Calculated properties

ordered MgSi0.75Ge0.25N2 in P1, triclinic was studied in GGA-PBEsol, where its E_form equals -1.12 eV per atom.
Within GGA-PBEsol, ordered Ti1.5Hf0.5Cu in P4/mmm, tetragonal is found to have a bulk modulus B0 of 129 GPa.
Measurements on AlP (F-43m) find a zone-centre TO phonon of 54.5 meV (zincblende). Within r²SCAN, zinc-blende AlP (remark: without LO-TO splitting) is found to have an ω_max(Γ) of 439 cm-1.
Within HSE, ZrRu2Sn in Fm-3m (-0.5% biaxial strain in the (001) plane) (remark: doubtful) is found to have a calculated min. direct gap of 0.496 eV.
Within M08-HX, I3NaSn in Cmc21, orthorhombic is found to have a calculated energy band gap of 4.82 eV.
Within GGA-PBEsol, Mn2P in P4/nmm, tetragonal (remark: not the ground state) is found to have a wavenumber of the lowest-lying optical phonon at the Brillouin zone centre (negative if imaginary) of 153.5 cm-1.
AlCu2Ni in I4/mmm, tetragonal was studied in MACE-MPA-0 (machine-learned potential), where its G_Hill equals 48.49 GPa, its VRH-averaged elastic modulus E equals 130.5 GPa, its elastic tensor component C11 equals 169.8 GPa, its elastic tensor component C12 equals 152.8 GPa, its elastic tensor component C13 equals 112.0 GPa and its elastic tensor component C33 equals 179.8 GPa.
BiK2Li4Sb in Pmm2, orthorhombic (uniaxially strained by -2.25% along [001]) was studied in r²SCAN, where its wavenumber of the lowest-lying optical phonon at the Brillouin zone centre (negative if imaginary) equals 63.42 cm-1.
Within HSE, HfPtS8Zr2 in C2/m, monoclinic is found to have a calculated energy band gap of 1.30 eV.
Within SCAN, Ag2BLi6 in Fm-3m, cubic (remark: doubtful: it includes the strain energy of another functional's geometry) is found to have an E_form of 0.21 eV per atom.
Within HSE12s, CV3 in Cmcm, orthorhombic is found to have a calculated energy band gap of 0.00 eV.
Ag2CdHfSe2Te2 in Fmm2 was studied in MACE-MPA-0 (machine-learned potential), where its average volume per atom equals 32.0 Å^3/atom.
HfN2Sc in R-3m, rhombohedral was studied in DFT-LDA, where its electronic DOS in a window of about ±0.2 eV centered on the Fermi energy equals 0.230 states/eV per atom and its mean carrier speed at the Fermi energy equals 8.547 10⁵ m/s.
Within HSE06+D3(BJ), ZrPt2Se5Te in Cm is found to have a calculated min. direct gap of 0.658 eV and a harmonic average of the effective mass of holes over crystal directions of 0.503 m_e.
GaIn3N3As in P3m1 was studied in GGA-PBEsol, where its wavenumber of the lowest-lying optical phonon at the Brillouin zone centre (negative if imaginary) equals 29.05 cm-1.
KNaCu2Te2 in P-3m1 was studied in GGA-PBEsol, where its effective mass of electrons equals 0.10 m_e.